DFT results

When fcc Ir in Fm-3m, cubic is calculated with DFT (PBEsol), the electron MFP at room temperature is 9.090 nm.
We ran DFT (PBEsol) on bcc Mo and found that its electron MFP at room temperature is 12.71 nm.
When rock-salt LaTe (at p = 1.5 GPa) is calculated with DFT (PBEsol), the electron MFP at room temperature is 6.387 nm.
We ran DFT (PBEsol) on AlB2-type MgB2 in P6/mmm and found that its electron MFP at room temperature is 19.73 nm.